Formula, Space group, Method, Result
TiCuZnAl, "F4̄3m, #216", DFT (r2SCAN), theoretical density 6.027 g/cm^3; average nearest-neighbor distance 2.632 Å; a-axis length 6.078 Å; average of the 8 shortest interatomic distances from the Cu site 2.632 Å
Al₃B₂As₅, "R3m, #160", DFT (r2SCAN), theoretical density 4.131 g/cm^3; average nearest-neighbor distance 2.242 Å; a-axis length 3.766 Å; c-axis length 46.86 Å; average of the 4 shortest interatomic distances from the Al site 2.391 Å
Y₂VBiO₈, "I4̄m2, #119", DFT (r2SCAN), theoretical density 5.402 g/cm^3; average nearest-neighbor distance 1.922 Å; a-axis length 7.243 Å; c-axis length 6.630 Å; average of the 4 shortest interatomic distances from the Bi site 1.976 Å
Sc₂HfWO, "P4/mmm, #123", DFT (r2SCAN), theoretical density 9.377 g/cm^3; average nearest-neighbor distance 2.342 Å; a-axis length 4.282 Å; average of the 12 shortest interatomic distances from the W site 3.085 Å